CaSiTeO6 in P-6c2, under uniaxial strain of +1.5% in the [0001] direction by AM05 => strain energy Es 1.015 meV per atom, σ_uniaxial (tensile > 0) 2.144 GPa
Pt2SeS in Fmmm, -1.5% uniaxial strain along [100] by rev-vdW-DF2 => strain energy Es 1.638 meV per atom, σ_uniaxial (tensile > 0) -1.741 GPa
SbS2 in C2/m, +1% biaxial strain in the (001) plane by LDA => strain energy Es 1.206 meV per atom, ⟨σ∥⟩ (tension positive) 0.861 GPa
cadmium lanthanum oxide (CdLa3O) in Pm-3m, under uniaxial strain of -1% in the [110] direction by HSE06 => strain energy Es 0.837 meV per atom, σ_uniaxial (tensile > 0) -0.993 GPa
BeHgZn2S4 in R3m, +1.5% uniaxial strain along [1-100] by PBEsol => strain energy Es 1.028 meV per atom, σ_uniaxial (tensile > 0) 1.143 GPa
Hf2S3Se in Pm, (100) plane strained biaxially by -1.5% by PET-MAD-S 1.6+D3(BJ) (machine-learned potential) => strain energy Es 5.098 meV per atom, ⟨σ∥⟩ (tension positive) -2.397 GPa
chalcopyrite-type CuPN2, under uniaxial strain of +0.8% in the [001] direction by r2SCAN => strain energy Es 0.386 meV per atom, σ_uniaxial (tensile > 0) 1.805 GPa
CdSnPAs in I212121, (100) plane strained biaxially by +1% by PBEsol => strain energy Es 1.168 meV per atom, ⟨σ∥⟩ (tension positive) 0.696 GPa